Simulation summary

gaseous SbFBr, name: bromofluoroantimony | ωB97M-V without VV10//ωB97X-D3(BJ) | μ 2.69 D
Al,W-codoped polar orthorhombic ZrO2 (Pca2₁) with 6.25% Al and 3.12% W on the cation sites, zero external stress, random alloy modelled by one Zr29Al2WO64 SQS | r2SCAN+rVV10 | mean Bader net atomic charge on aluminum 2.60 e | mean Bader net atomic charge on zirconium 2.69 e | mean Bader net atomic charge on tungsten 3.14 e | mean Bader net atomic charge on oxygen -1.35 e
Al(C2H5)3 adsorbed on Al-terminated RuAl(100) precovered with 14.9 Al per nm², 1.07 nm² cell | rev-vdW-DF2 (remark: this method missed its lab check on clean surfaces; an adsorbed state may be short-lived; the layer is metastable) | binding energy to the surface (negative if bound) -1.22 eV | shift in adsorption energy vs. the clean surface (positive if weaker) 0.47 eV
decomposition of adsorbed CCCHCHC(C)CC to adsorbed CHCHCC and adsorbed CCCC on the Ru(10-15) surface | optB88-vdW//rev-vdW-DF2 (remark: not checked against measurements) | surface reaction energy ΔE, each adsorbate in its own cell 0.28 eV
gold cluster containing 2 atoms, supported on silver(111), most stable flat-lying geometry | r2SCAN+rVV10 | min. d(Au–Au), intracluster 2.77 Å | shortest interatomic distance to Ag in the surface 2.71 Å | total Bader charge of the cluster -0.52 e | cluster-projected net spin moment, Hirshfeld scheme 0.0 μ_B | adhesion energy from a single-point free-cluster reference at the supported geometry (positive if bound) 4.23 eV
osmium (space group P6_3/mmc), free-standing [0001] NW (diameter 1.5 nm), 54 atoms per period | DFT (r2SCAN) (remark: magnetic here, unlike the bulk, perhaps spuriously; functionals differ widely on its moments) | DOS at EF 0.875 states/(eV atom)
Si substituting for Cu at the (112)[1-10] symmetric tilt grain boundary in θ-CuAl2, one solute atom per 0.83 nm² | DFT (r2SCAN) (remark: not checked against measurements; the fracture surfaces are metastable) | Rice-Wang change in work of separation per solute atom, solute at its most stable site on either fracture surface (negative if embrittling) -0.80 eV | change in the Griffith work of interfacial separation due to the solute (most stable site on either fracture surface) -0.15 J/m² | ΔE_seg,surf vs substitutional site in bulk CuAl2, most stable site on either fracture surface, negative if bound -0.60 eV
gaseous Mo(C4H6), name: (butadiene)molybdenum | r2SCAN-D4//ωB97X-D3(BJ) (remark: the singlet is spin-contaminated, so the true gap is probably about twice this; a ground state's spin is unsure) | electronic energy of the singlet state with respect to the triplet state 0.31 eV
bare Co(0001), reaction MoCl5 → MoCl4* + Cl*, 0.84 nm² cell | optB88-vdW//r2SCAN+rVV10 (remark: not checked against measurements; its electronic state is in doubt) | energy of the adsorbed products relative to the separated reactants, with surface annealing -4.70 eV
substitutional defect In_Se in an unsupported 2H-WSe2 sheet one monolayer thick | r2SCAN+rVV10 (remark: such values missed their lab check) | ε(1+/0) − Ev 0.44 eV | Ec − ε(1+/0) 1.26 eV | (+1/0) charge transition level relative to the vacuum level -4.90 eV | ε(0/1-) − Ev 1.42 eV | Ec − ε(0/1-) 0.29 eV | (0/-1) charge transition level relative to the vacuum level -3.93 eV
isolated neutral Au–Pb atom pair, lowest-lying state found, measured from the free-atom dissociation limit | scalar-relativistic CCSD(T) (remark: not checked against measurements; lacks spin-orbit coupling, which matters here) | E_int at R = 2 Å 2.096 eV | E_int at R = 2.2 Å -1.152 eV | E_int at R = 2.4 Å -2.315 eV
initially clean amorphous HfO2 after adsorption of 15.1 HF/nm², 1.20 nm² surface cell | r2SCAN+rVV10 (remark: a rebuilt layer, which a real surface needn't reach; one patch of a glass that a learned potential made) | ΔE_vac vs. the unmodified surface (referenced to the potential deep in the slab) 0.37 eV
gaseous Zr(NMe2)3(OSiH3) | PBE0-D3(BJ) | electric dipole moment 1.76 D | E_HOMO -6.11 eV | calculated H-L gap 5.73 eV | zero point energy 715.2 kJ/mol | standard molar entropy S°_m(298 K) 617 J/(mol K) | harmonic wavenumber of the strongest infrared band 970 cm^-1
3C-silicon carbide (space group F-43m), nitrogen interstitial (N_i), 3C polytype, charge +2, spin 1/2, about C2v symmetry, nucleus: C with 4 Si at 1.84 to 1.90 Å, 3.66 Å from the atom with the most spin, mean of 4 alike | hybrid DFT (HSE06) | principal ¹³C hyperfine coupling constant of smallest magnitude 4.25 MHz | intermediate-magnitude principal value of the ¹³C hyperfine tensor 4.27 MHz | ¹³C hyperfine tensor eigenvalue with the largest absolute value 12.2 MHz | core-polarization contribution to the ¹³C isotropic hyperfine coupling constant -2.47 MHz
atomic O on F-precovered Ir(111) (13.6 F/nm²), surface cell area 1.03 nm² | r2SCAN+rVV10//rev-vdW-DF2 (remark: the same calculation in rev-vdW-DF2 missed its lab check on clean surfaces) | energy of formation from H2O(g) and H2(g) 1.48 eV | shift in adsorption energy vs. the clean surface (positive if weaker) 1.05 eV
amorphous Ta2O5 with 4.7 OH per nm², reaction HfCp(NMe2)3 → Hf(C5H5)(NMe2)2* + NMe2* (HfCp(NMe2)3 = (cyclopentadienyl)tris(dimethylamido)hafnium), 1.27 nm² cell, gas at 10 Pa | transition-state theory on HSE06-D3(BJ)//r2SCAN+rVV10 (remark: r2SCAN+rVV10 missed its lab check on sticking probabilities; one patch of a glass that a learned potential made; the product can fall back, so it assumes a further step that takes 1 s; the slab has a lower form; with estimated vibrations) | log10 of the site-normalised net rate (s⁻¹) at 150 °C, parallel reactions not considered 1.1 | log10 of the site-normalised net rate (s⁻¹) at 250 °C, parallel reactions not considered 0.8 | log10 of the site-normalised net rate (s⁻¹) at 350 °C, parallel reactions not considered -1.5 | log10 of the site-normalised net rate (s⁻¹) at 450 °C, parallel reactions not considered -3.8